According to DD-PBE0 on HSE06 geometries, F on O's site next to Y on Zr's site in monoclinic ZrO2 in P21/c (charge -1, spin 1/2, on the O site with 3 Zr at a mean 2.09 Å, about C1 symmetry, nucleus: Zr with 7 O at 2.06 to 2.25 Å, 3.4 Å from the atom with the most spin) (remark: hardly checked against measurements for such a metal; much of the isotropic part may be the PAW potential's error; the isotropic part is numerically unsure by about 3 MHz; the orbital term is left out, and may be large; the isotropic part lacks core polarization) has an isotropic component of the ⁹¹Zr hyperfine tensor of -4.12 MHz.